{"compound": "CoO(100) at zero adsorbate coverage", "system": "reaction Co* + TiF4(g) → [1 Ti in Co's place, with 2 F adsorbed]* + CoF2(g) at a top Co atom (originally bonded to 5 O), 1.42 nm² slab cell", "method": "HSE06-D3(BJ)//r2SCAN+rVV10", "remark": "not checked against measurements", "calculated reaction energy of the conversion reaction [eV]": 1.09}
{"compound": "clean rutile GeO2(110) surface", "system": "reaction Ge* + 2 AlCl3(g) → [2 Al in Ge's place, with 2 Cl adsorbed]* + GeCl4(g) at a top Ge atom (originally bonded to 5 O), 1.43 nm² slab cell", "method": "RPBE//r2SCAN+rVV10", "remark": "not checked against measurements; sensitive to the slab's thickness; the new atom lies far from the old one's site", "calculated reaction energy of the conversion reaction [eV]": -3.89}